{"formula": "Li2Ba2SbBi", "sg": "P-6m2", "xc": "PET-OMat-S (machine-learned potential)", "bulk modulus B [GPa]": 27}
{"formula": "W2PtPd3", "sg": "Pmm2", "xc": "GGA-PBEsol", "bulk modulus B [GPa]": 284}
{"formula": "SrPd2Ga", "sg": "P6_3/mmc", "xc": "GGA-PBEsol", "bulk modulus B [GPa]": 61}
{"formula": "Ga3BNAs3", "sg": "Cm", "xc": "PET-OMat-S (machine-learned potential)", "bulk modulus B [GPa]": 73}
{"formula": "Sr4Ni4Sn2SiGe5", "sg": "Cm", "xc": "SevenNet-0 (machine-learned potential)", "bulk modulus B [GPa]": 67}
{"formula": "MgHg2S3", "sg": "Imm2", "xc": "PET-MAD-S 1.6 (machine-learned potential)", "bulk modulus B [GPa]": 55}
{"formula": "Pd10ZnAg", "sg": "C2/m", "xc": "MACE-MPA-0 (machine-learned potential)", "bulk modulus B [GPa]": 139}
{"formula": "Ti2BiSb", "sg": "P2_1", "xc": "PET-MAD-S 1.6 (machine-learned potential)", "bulk modulus B [GPa]": 90}
{"formula": "AuInBi", "sg": "P3m1", "xc": "GGA-PBEsol", "bulk modulus B [GPa]": 73}
{"formula": "Ti3Te", "sg": "Pm-3n", "xc": "SG4", "bulk modulus B [GPa]": 130}
{"formula": "Mn2Fe2Pd5PtNi6", "sg": "Fmmm", "xc": "PET-OMat-S (machine-learned potential)", "bulk modulus B [GPa]": 166}
{"formula": "La3GaC", "sg": "C2/m", "xc": "SevenNet-0 (machine-learned potential)", "remark": "doubtful: it relaxed to a cell whose proportions differ from the given one's by over 8%", "bulk modulus B [GPa]": 47}